DFT results

formula	system	theory	remark	excess normal force per unit width per face along the 5.06 Å cell edge (positive in tension) [N/m]	excess stress per surface transverse to the 5.06 Å cell edge (positive values tensile) [N/m]	magnitude of the excess stress σxy per face (x along the 5.06 Å cell edge) [N/m]
unsupported 8-cation-layer (101) slab cleaved from ferroelectric o-ZrO₂ (Pca21)	polar axis along c, 1×2 cell, OH⁻ added to the positive face and H⁺ to the negative face, 3 of each per 74 Å² cell	r2SCAN+rVV10	not checked against measurements; includes the effect of the field from its faces' net charge	1.27	5.77	0.48